Computed values

Compound & Symmetry & System & Functional & Remark & Electron band mass [m_0] \\
\hline
ZnSiN$_2$ & P3m1, trigonal & - & DFT (PBEsol) & - & 0.23 \\
ordered Mg$_{0.5}$Zn$_{0.5}$SnO$_3$ & R3, rhombohedral & +0.75% biaxial strain in the (0001) plane & r2SCAN+D3(BJ) & - & 0.26 \\
Sc4GaAl2N7 & R3m & - & DFT (PBE) & - & 0.42 \\
ordered Ba$_{0.5}$Sr$_{0.5}$CaSn & Pmn2$_1$, orthorhombic & +5.4% shear strain between [001] and [100] & DFT (PBEsol) & doubtful: the gap is so narrow that the bands may be inverted & 0.19 \\
ordered Mg$_{0.5}$Zn$_{0.5}$O & Pm, monoclinic & +1.5% shear strain between [001] and [010] & GLLB-SC & - & 0.34 \\
GeSSe & Pc & - & DFT-LDA & - & 0.64 \\
PbTiO$_3$ & Pm-3m, cubic & on the lattice of PbZrO3 & TASK & doubtful & 0.92 \\
MgSnO2 & P21/m & +1% uniaxial strain along [010] & DFT (PBEsol) & - & 0.66 \\